Calculated properties

With transition-state theory on r2SCAN+rVV10 (no better than guessing on published processes), we obtain for the initial uptake of HfCl4 after the inhibitor 1,2,4-triazole (100 Pa; a full layer wherever it stays) on W(110) (clean) vs. a-SiO$_2$ (4.1 OH nm⁻²) (under 10 Pa of precursor) (remark: this method missed its lab check on sticking probabilities; first steps on ideal surfaces, not a film's selectivity; one patch of a glass that a learned potential made; the slab has a lower form; this approach missed its lab check on selectivity; uptake on W(110) may be too high) a log10 of the uptake rate on W(110) over that on SiO2 (150 °C) of 0.0 and a log10 of the uptake rate on W(110) over that on SiO2 (250 °C) of 0.0.